Calculations on the transition state for H diffusion into Cu(100) (1.7 H atoms per nm², between the lowest-energy surface and subsurface (depth ≤ 2.15 Å) sites) with rev-vdW-DF2 yield a vertical position of H above the clean surface's outermost atoms of -1.15 Å, a d_min(H–Cu) of 1.64 Å and a Bader charge on H of -0.19 e.
Calculations on interstitial H in the subsurface of Si-terminated CoSi2(111) (2.0 hydrogen atoms per nm², in the most stable of the sites lying up to 2.58 Å under the surface) with rev-vdW-DF2 yield a vertical position of H above the clean surface's outermost atoms of -1.49 Å, a d_min(H–Co) of 1.49 Å, a d_min(H–Si) of 1.87 Å and a Bader charge on H of -0.32 e.